| Formula | System | Method | Remark | Bonded O–S distance [angstrom] | Adsorbate–surface O–Co bond length [angstrom] | Δz above the uppermost heavy atom of the adsorbate-free surface [angstrom] |
|---|---|---|---|---|---|---|
| clean Co(0001) surface | O atom (bonded to S, and to Co of the surface) of intact adsorbed MeSO3H, 1.19 nm⁻² coverage | r2SCAN+rVV10 | at best metastable, as a reacted form is lower | 1.46 | 2.10 | 2.2 |